DFT results

In2Al2PAs3 (space group Cm), (010) surface, 10.2 Å film by LDA → mean nearest-neighbor separation 2.435 Å, geometric slab thickness excluding atomic radii 8.970 Å, shortest interatomic distance 2.324 Å
B2 FeCo(1 1 0) (space group #221), film thickness 10.0 Å by PBE → mean nearest-neighbor separation 2.425 Å, geometric slab thickness excluding atomic radii 8.077 Å, shortest interatomic distance 2.365 Å